DFT results

compound & symmetry & case & theory & remark & result \\
\hline
N$_5$Ta$_4$V & P$\bar{6}$m2 & neutral B$_\text{i}$ center, supercell of 40 atoms & r²SCAN & - & displacement d$_{max}$ of the most displaced host atom 0.135 Å \\
AuLaPd$_2$ & Pmma & (001) facet, 20.5 Å thick & vdW-DF & - & work function φ 3.4 eV \\
ordered Cs$_{0.5}$Rb$_{0.5}$CdSb & P4mm & Li$_\text{Cd}$ center, site fraction 1/8 & r²SCAN & - & cell length a 4.917 Å; lattice constant c 8.922 Å; average distance from the dopant site to its 4 nearest neighbors 2.993 Å; ΔV$_{atom}$/V$_{atom}$ -0.652 % \\
Ba2LaRuS2O4 & I4/mmm & - & HSE & not the ground state & largest single-site spin moment (m$_{max}$) 1.774 μ_B \\